Crystal  Symmetry  System  Theory  Calculated Eg [eV]
K₂SeO  P6₃mc  ε_[0001] = +0.8%, uniaxial  PBE0@PBE  2.93
GeZrN2  P-6m2  -  GGA-PBEsol  0.00
ordered Hf₀.₅Ti₀.₅SiO₄  I4̄m2  lattice parameters set to HfSnSi₂O₈ values  MS2  2.77
Na₂GeO₃ (sodium germanate)  Cmc2₁  +3% biaxial strain in (001), no Poisson relaxation  r²SCAN  3.56